DFT results

When low-density amorphous InGaZnO4 (5.53 g/cm³) with one O atom replaced by F (at an O site originally bonded to Ga at 1.81 Å, Ga at 1.90 Å, In at 2.14 Å) is calculated with HSE06 (remark: a learned potential made the glass; not checked against measurements; one site in one model), the reaction energy for filling the oxygen vacancy with ½F2 (charge state 0 → +1, Fermi level at the CBM, negative if favorable) is -4.48 eV and the reaction energy for filling the oxygen vacancy with ½F2 (charge state +2 → +1, Fermi level at the CBM, negative if favorable) is -4.18 eV.